Calculated properties

PBEsol on HSE06 geometries predicts that a nearest-neighbor Mg_Si–Liᵢ pair in alpha-quartz silica [No. 154] (charge 0, spin 1/2, about C1 symmetry, nucleus: Mg with 4 O at 1.83 to 1.99 Å and 1 Li at 2.60 Å, part of the defect, 1.99 Å from the atom with the most spin) (remark: the isotropic part lacks core polarization) has an isotropic part of the ²⁵Mg hyperfine tensor of 2.77 MHz and a ²⁵Mg axial hyperfine parameter b (A∥ = a + 2b) of -0.18 MHz.

r2SCAN on HSE06 geometries gives a nearest-neighbor F_O–V_Mg pair in magnesium oxide (charge +1, spin 1, about Cs symmetry, nucleus: Mg with 6 O at 2.00 to 2.24 Å, 4.8 Å from the atom with the most spin) (remark: HSE06, which gave the structure, may spread the hole too far; the isotropic part lacks core polarization) an isotropic part of the ²⁵Mg hyperfine tensor of 2.07 MHz and a ²⁵Mg axial hyperfine parameter b (A∥ = a + 2b) of -0.28 MHz.